formula  case  theory  isotropic hyperfine parameter a for ¹⁷O [MHz]  oxygen-17 anisotropic hyperfine constant b, defined by A∥ = a + 2b [MHz]  quadrupolar coupling constant χ of oxygen-17 [MHz]  atomic spin population (Voronoi partitioning) [electrons]
α-alumina  Ge–H complex (Ge<sub>Al</sub>–H<sub>i</sub>), charge -1, spin 1/2, about C3 symmetry, nucleus: O with 4 Al at 1.88 to 1.99 Å and 1 H at 2.05 Å, 3.1 Å from the atom with the most spin, mean of 3 alike  DD-PBE0 on HSE06 geometries  -6.52  -1.49  2.72  0.008